Simulation summary

* an interstitial O2 molecule in amorphous InGaZnO4 of low density (4.75 g/cm³), at a site beside a void where it rests at charge 0 as a triplet O2 molecule, with O bonded to no metal, and O bonded to no metal, Fermi level at the conduction band minimum, against O2 gas: DD-PBE0 (remark: a learned potential made the glass; not checked against measurements, and a related check on crystals missed; without dispersion; one site in one model) defect formation energy E^f[X^q] for q = 0 0.01 eV, defect formation energy E^f[X^q] for q = -1 -0.98 eV, defect formation energy E^f[X^q] for q = -2 -1.71 eV
* β-Si3N4(0001) surface with 6.0 NH2 groups and 6.0 NH groups per nm², etch step (*N)2(*NH)GeF + HF(g) → (*N)2GeF2···*NH2 (HF adding across the Ge-N back bond (to *NH); Ge in place of the reacting Si atom), 1.50 nm² supercell: transition-state theory on HSE06-D3(BJ)//r2SCAN+rVV10 with a ωB97M-V cluster correction (remark: r2SCAN+rVV10 missed its lab check on barriers; a higher saddle may lie on the way) log10 of the reaction rate per free site in s⁻¹ from the gas phase at 1 Torr and 250 °C -2.5, log10 of the reaction rate per free site in s⁻¹ from the gas phase at 1 Torr and 600 °C -0.6, log10 of the rate constant in s⁻¹ for reaction from the adsorbed state at 25 °C -7.6, log10 of the rate constant in s⁻¹ for reaction from the adsorbed state at 250 °C 1.0, log10 of the rate constant in s⁻¹ for reaction from the adsorbed state at 600 °C 5.6
* bond scission of adsorbed CCHCHCHCC that gives CHCHCHC* and C2* on Si-terminated WSi2(112) with the tetragonal crystal structure: rev-vdW-DF2 (remark: not checked against measurements) energy change of the surface reaction, each species adsorbed on its own 0.81 eV
* gaseous nPrNH2, name: propylamine: r2SCAN-D4//ωB97X-D3(BJ) IE_ad 8.34 eV
* Mo(cyclo[CCHCHCHCHCH]) adsorbed on Mo/N-terminated β-Mo2N(001): optB88-vdW//rev-vdW-DF2 (remark: the same calculation in rev-vdW-DF2 missed its lab check) E_f [reference phases: Mo(s), CH4(g), H2(g)] 6.49 eV
* gas-phase reaction Hf(CH3O)(MeCp)2(CH3) + SiH3NHSiH3 → Hf(N(SiH3)2)(CH3O)(MeCp)2 + CH4, second reactant: a molecular model of an imide bridge; surface modeled: silicon nitride: ωB97X-D3(BJ) Hf-N bond length in the first product (bond formed by the reaction) 2.11 angstrom, Mayer bond order of the first product's new hafnium–nitrogen bond 0.81, Hirshfeld atomic charge of hafnium in product 1 0.61 e, newly formed H–C bond distance in product 2 1.10 angstrom, Mayer bond order of the second product's new hydrogen–carbon bond 1.00
* amorphous Ga-Zn oxide (Ga:Zn = 1:5), Zn atom (bonded to 4 O; 2.45 Å from the defect) at interstitial H (charge +1; as a hydroxyl; nearest metals Zn at 2.4 Å, Zn at 2.6 Å, Zn at 2.6 Å, Zn at 2.6 Å and Zn at 2.7 Å): r2SCAN (remark: not checked against measurements; a learned potential made the glass; without the cell's charged background, about 0.2 eV higher per unit of positive charge; with the core hole its sign may differ) initial-state Zn 1s core-level binding energy shift relative to the Zn average in the defect-free film 0.18 eV, change in the atom's initial-state Zn 1s binding energy on introducing the defect 0.18 eV
* amorphous indium gallium oxide with an atomic In:Ga ratio of 1:1, O atom (neighbours Ga at 1.83 Å (which has 5 O), In at 2.09 Å (6 O), In at 2.24 Å (6 O)), pristine, quenched model 4, 1 eV broadening, energies calibrated against the measured ZnO peak: r2SCAN with half a core hole (remark: such values missed their lab check; a learned potential made the glass) O K-edge XANES onset energy at σ = 0.25 Mb 531.72 eV, centre of gravity of the oxygen K-edge X-ray absorption spectrum over 528–548 eV 538.73 eV, photon energy of the 1st of 3 absorption maxima at the oxygen K edge 534.7 eV, energy of the 2nd of 3 peaks in the O K-edge XANES 538.4 eV, O K-edge absorption peak energy (3rd of 3 peaks) 545.5 eV
* amorphous multicomponent oxide with In, Ga and Zn cations in a mole ratio of 1:2:1, O atom (bonded to 1 In and 2 Ga at 1.85 to 2.09 Å), defect-free, melt-quenched sample 4: r2SCAN (remark: such values missed their lab check; a learned potential made the glass) oxygen-17 quadrupolar coupling C_Q 6.02 MHz, η_Q 0.13
* water-solvated [AsO(OH)3] complex, four-coordinate tetrahedral, total spin 0: B3LYP-D4/C-PCM with no outer waters harmonic wavenumber of the highest-frequency mode 3721 cm^-1
* CF3COOH adsorbed on amorphous HfO2 with 6.7 OH per nm², coverage 0.84 per nm², intact: r2SCAN+rVV10 (remark: one small patch, and a learned potential made the glass; at best metastable, as a reacted form is lower in r2SCAN+rVV10; a bond of the surface opens) adsorbate charge state from Bader charge analysis (net charge, electron gain negative) -0.24 e, vacuum level shift upon adsorption 0.38 eV
* clean TiN(100), inhibitor layer of benzotriazole (bound by benzotriazole → C6H4N3* + ½ H2), 1.78 nm² surface unit cell: optB88-vdW//r2SCAN+rVV10 (remark: r2SCAN+rVV10 missed its lab check on layers' densities and losses; its electronic state is in doubt) reaction energy per additional molecule on increasing the coverage from 0 to 0.6 nm⁻² -2.05 eV, reaction energy per additional molecule on increasing the coverage from 0.6 to 1.1 nm⁻² -2.22 eV, reaction energy per additional molecule on increasing the coverage from 1.1 to 1.7 nm⁻² -2.18 eV, reaction energy per additional molecule on increasing the coverage from 1.7 to 2.2 nm⁻² -2.24 eV, reaction energy per additional molecule on increasing the coverage from 2.2 to 2.8 nm⁻² -2.35 eV, reaction energy per additional molecule on increasing the coverage from 2.8 to 3.4 nm⁻² -2.21 eV
* (101) face of alpha-cristobalite SiO2 carrying 4.9 hydroxyls per square nanometre as single silanols, N atom (in Cl2H2HfN; bonded to 2 H and Hf; accepting an H bond from O) of the adsorbed product of the step O-HfCl3* + NH3 → O-HfCl2(NH2)* + HCl (earlier: HfCl4 binds at O-H and loses Cl as HCl), surface concentration Γ = 0.61 nm⁻²: PBEsol ΔSCF on r2SCAN+rVV10 geometries (remark: its lab check passed, but had no case like this; the product may have lower forms) N 1s XPS peak position on a binding-energy scale zeroed at the adsorbate-free surface's vacuum level and calibrated with one measured line 403.94 eV
* ordered PbZr0.5Ti0.5O3 (#160), Cr_i: r2SCAN closest chromium–oxygen distance, charge state +6 1.71 angstrom, closest chromium–oxygen distance, charge state +5 1.72 angstrom, closest chromium–oxygen distance, charge state +4 1.83 angstrom, closest chromium–oxygen distance, charge state +3 1.93 angstrom, closest chromium–oxygen distance, charge state +2 1.97 angstrom
* Si-terminated MoSi2(10-11) slab (hexagonal bulk structure) with SiF2 adsorbed: detailed balance with unit sticking on optB88-vdW//rev-vdW-DF2 (remark: the same calculation in rev-vdW-DF2 missed its lab check on binding energies) common logarithm of the desorption rate coefficient k_des in s⁻¹ at 200 °C -4.6, common logarithm of the desorption rate coefficient k_des in s⁻¹ at 300 °C -0.9, common logarithm of the desorption rate coefficient k_des in s⁻¹ at 400 °C 1.7
* aqueous speciation reaction [MoO2(OH)2(H2O)] + C3H4O4 = [MoO2(C3H3O4)(OH)(H2O)] + H2O, ligand, in any protonation state: malonate: ωB97M-V/SMD//B3LYP-D4 with no outer waters (remark: not checked against measurements, and ωB97M-V/SMD's mean absolute error on binding constants is 8.1 log units) decimal logarithm of the equilibrium constant K at 25 °C 0.1, Δ_rG⦵(25 °C) -0.7 kJ/mol
* reaction Cu(P(CH3)3)(Cp)* + O* → Cu(cyclo[CCHCHCHCH])(P(CH3)3)* + OH* on Cu(111): harmonic transition-state theory on r2SCAN+rVV10//rev-vdW-DF2 (remark: the same calculation in rev-vdW-DF2 missed its lab check on barriers) log10(k_rev/s⁻¹) at 300 °C, per site at unit coverages 1.3
* the gas-phase dissociative ionization e⁻ + Ta(O)Me2 → Ta(O)Me⁺ + CH3 + 2 e⁻: PBE0-D3(BJ)//ωB97X-D3(BJ) (remark: not checked against measurements) 0 K thermochemical threshold energy 10.63 eV
* amorphous indium zinc oxide with an atomic In:Zn ratio of 1:1, In atom (bonded to 6 O; 3.91 Å from the defect) at an O vacancy (charge 0; the missing O was bonded to 2 In and 1 Zn; nearest metals In at 1.7 Å, Zn at 1.7 Å, In at 1.8 Å, Zn at 3.4 Å and Zn at 3.5 Å): HSE06 on r2SCAN geometries (remark: such values missed their lab check, which had only other elements; a learned potential made the glass) ¹¹⁵In NMR quadrupolar coupling parameter C_Q -167 MHz
* adsorbate-free α-Al2O3(0001), ordered monolayer of the phosphonic acid C12H24F3O3P (R-PO(OH)2 → RPO3H* + H*, R = 12,12,12-trifluorododecyl, H* on a surface anion), 2.56 molecules/nm², 1 per cell: BEEF-vdW on rev-vdW-DF2 geometries (remark: not checked against measurements; protons moved, so the layer isn't quite the equation's product; includes a rearrangement of the surface) grafting energy per molecule from the vapour onto the ungrafted surface (favourable when negative) -4.80 eV
* clean (110) surface of molybdenum, reaction Mo(CO)6 → Mo(CO)5* + CO* at a full inhibitor layer of trimethoxy(propyl)silane (bound by Si(nPr)(OMe)3 → SiC5H13O2* + CH2O* + ½ H2; 2.0 per nm²), 1.54 nm² surface unit cell: optB88-vdW//r2SCAN+rVV10 (remark: not checked against measurements; from a constrained structure, not a true saddle; other bonds change too; the inhibitors move aside, over an unknown barrier; the top may be a constrained point on the way into the layer) E_TS − E(separated reactants) 0.27 eV, E_TS(inhibited) − E_TS(uninhibited), each at its best site 4.59 eV
* the gas-phase reaction Al(CH3CH(CH2)CH3)2(EtCp) → Al(CH3CH(CH2)CH3)(EtCp) + CH3CH(CH2)CH3: a collision-limit estimate on CCSD(T)//PBE0-D3(BJ) with Lindemann falloff (remark: not checked against measurements) log10 of the upper-bound first-order rate constant (s⁻¹) at 300 °C under 100 Pa of N2 -7.4
* model of the native oxide film on cobalt, wurtzite CoO(0001) with bridging OH at a surface density of 5.7 nm⁻², reaction pyridine → C5H4N* + H* (by C-H scission), 1.40 nm² surface unit cell: rev-vdW-DF2//r2SCAN+rVV10 (remark: r2SCAN+rVV10 missed its lab check on barriers; a lower path may exist; other bonds change too; this method nearly closes the oxide's gap) E_TS − E(separated reactants) -0.15 eV
* gas-phase dissociative electron attachment e⁻ + P(vinyl) → P + C2H3⁻: CCSD(T)//ωB97X-D3(BJ) (remark: not checked against measurements) 0 K thermochemical threshold energy 2.87 eV
* the reaction Al(C2H5)3I* → Al(C2H5)2I* + C2H5* on Al-terminated θ-CuAl2(001): optB88-vdW//rev-vdW-DF2 (remark: the same calculation in rev-vdW-DF2 missed its lab check; the saddle is mainly another motion than the bond's breaking) activation energy from the adsorbed reactant 0.39 eV
* nitrided SiO2/4H-SiC(11-20), N atom (bonded to 3 Si at 1.73 to 1.89 Å; 1.9 Å from the defect's centre; 0.9 Å into the 4H-SiC from the interface) at a Si dangling bond (backed by two C and one N) (charge -1; 0.4 Å into the 4H-SiC from the interface) in a stack: PBEsol ΔSCF on HSE06 geometries (remark: atoms' shifts narrowly missed their lab check; one small model of the interface) N 1s core-level shift relative to the same atom in the defect-free structure -1.10 eV, N 1s ΔBE, initial-state part (with defect minus without, same atom) -0.97 eV, contribution of final-state screening to the nitrogen 1s XPS shift compared with the same atom without the defect -0.13 eV
* antiparallel bilayer of SnS2 on H-MoTe2 in AbA CbA stacking, site order bottom to top, uppercase = anion, coherently strained layers: HSE06-D3(BJ) on r2SCAN+rVV10 geometries (remark: not checked against measurements) change in electrostatic potential from the bottom vacuum to the top vacuum -44.0 mV
* CaCdPb (#189), crystal structure from r2SCAN: LAK + Boltzmann transport with a constant relaxation time (remark: the same calculation in r2SCAN missed its lab check on Hall coefficients for a constant mean free path; a component's sign depends on the scattering that is assumed) weak-field ordinary Hall coefficient at 295 K with the magnetic field along the a axis 0.125 ×10⁻¹⁰ m³/C, ordinary Hall coefficient R_0 in the low-field limit (T = 295 K, H ∥ c, negative for electrons) -1.27 ×10⁻¹⁰ m³/C, orientationally averaged weak-field ordinary Hall coefficient at 295 K -0.341 ×10⁻¹⁰ m³/C
* gas-phase dissociative ionization e⁻ + SiF2(NMe2) → SiF(NMe2)⁺ + F + 2 e⁻: B2GP-PLYP-D3(BJ)//ωB97X-D3(BJ) (remark: not checked against measurements) 0 K thermochemical threshold energy 13.25 eV
* second intermediate in the aqueous cleavage of the Si-Si bond of Si(SiH3)(OH)2-SiH3 (a cluster model of silicon) by water (helped by F⁻), 3 further explicit waters, etchant at 1 mol/L, associative path; at this point: with the bond broken and a new group on the center: B3LYP-D4/C-PCM Si–Si distance to the leaving group 4.318 angstrom
* vapor-phase ligand metathesis of TaI5 with AlH3 giving TaHI4 and AlH2I: ωB97M-V//ωB97X-D3(BJ) transmission coefficient κ (Eckart tunneling, highest TS, 100 °C) 1, transmission coefficient κ (Eckart tunneling, highest TS, 200 °C) 1, transmission coefficient κ (Eckart tunneling, highest TS, 300 °C) 1, transmission coefficient κ (Eckart tunneling, highest TS, 400 °C) 1
* an O vacancy with added H near the interface of amorphous Al2O3 on amorphous InGaZn4O7, 6.4 Å into the amorphous InGaZn4O7 from interface 1: HSE06 (remark: one site in one model; the passivant doesn't stay bonded at the defect) net magnetic moment (spin only) in charge state +3 0.00 μB, H–O bond length, the shortest bond of the H atom, in charge state +3 0.969 angstrom, IAO charge on the hydrogen atom (q = +3) 0.38 e